Compound	Symmetry	Theory	Result
Al$_{2}$As$_{3}$In	Imm2	DFT (PBE)	bulk modulus K 61 GPa
As$_{2}$B$_{3}$GaN$_{2}$	Pmm2	rVV10	average volume per atom 14.7 Å^3/atom